First-principles data

compound; case; theory; remark; result
hafnon (hafnium silicate); Si on the Hf site complexed with a H interstitial (Si_{Hf}–Hᵢ), defect charge 0, electron spin 1/2, point symmetry ~C1; HSE06; this charge is never the stable one; "net spin on all the H atoms 0.10 electrons; net spin on all the Hf atoms 0.00 electrons; net spin on all the O atoms 0.32 electrons; net spin on all the Si atoms 0.57 electrons"
zircon-type ZrSiO₄; H interstitial complexed with a H interstitial (Hᵢ–Hᵢ), defect charge -1, electron spin 1/2, point symmetry ~C1; r2SCAN on HSE06 geometries; this charge is never the stable one; "net spin on all the H atoms 0.10 electrons; net spin on all the O atoms 0.16 electrons; net spin on all the Si atoms 0.02 electrons; net spin on all the Zr atoms 0.72 electrons"